Simulation summary

elementary step SiH2Cl2* → SiH2Cl* + Cl* on the Co/Si-terminated CoSi(100) surface precovered by 1.3 iPr-amd nm⁻², 1.56 nm² cell, iPr-amd: N,N'-diisopropylacetamidinate | optB88-vdW//rev-vdW-DF2 (remark: the same calculation in rev-vdW-DF2 missed its lab check on clean surfaces' barriers; the barrier may be too high, as the path starts above the reactants' lowest state) | E_TS − E(separately adsorbed products) 0.90 eV | apparent activation energy relative to the gas-phase reactant -1.13 eV